Computed values

r2SCAN gives HfPdSi [Pnma] a formation energy of -1.0 eV/atom. PBEsol predicts that B3As2Sb [Imm2] (+2.4% biaxial strain in the (010) plane) has a computed smallest direct gap of 1.226 eV. PET-OMAD-S (machine-learned potential) gives ZrRhPtAu [Pmmm] a formation energy of -0.8 eV/atom. r²SCAN+D4 predicts that ordered CsLi₂As₀.₅Sb₀.₅ [Pmm2] (remark: doubtful) has a mean electronic relative permittivity of 5.617 and a long-wavelength refractive index (mean over directions) of 2.370. PBEsol gives CdHgZn2Se3Te [P1] a longitudinal speed of sound in a polycrystal of 3.583 km/s, a transverse speed of sound in a polycrystal of 1.783 km/s and an elastic Debye temperature of 199.8 K. PET-OMAD-S (machine-learned potential) gives Sr3MgGe2 [Pn-3m] a formation energy of -0.4 eV/atom. HSE03 predicts that HfV₄W [F-43m] has a volume of 15 Å³/atom. rev-vdW-DF2 predicts that HfZrLi2 [P4mm] (on the lattice of HfZrAg2) has a density of states within about 0.2 eV of the Fermi level of 0.756 states/eV per atom and a mean Fermi velocity of 3.562 10⁵ m/s. PBEsol gives ZrMo₃CN [Imm2] (remark: without LO-TO splitting) a highest zone-center phonon frequency of 674 cm-1. r2SCAN gives Pd₄AuSn [C2/m] (ε_[001] = -0.75%, uniaxial) a lowest optical phonon at the zone centre (negative if imaginary) of 93.25 cm⁻¹. HSE06 gives Gd₃As₂Bi [P-3m1] a volume of 28 Å³/atom. LDA+SOC gives IrRhCdIn [F-43m] a lowest optical phonon at the zone centre (negative if imaginary) of 135.4 cm⁻¹.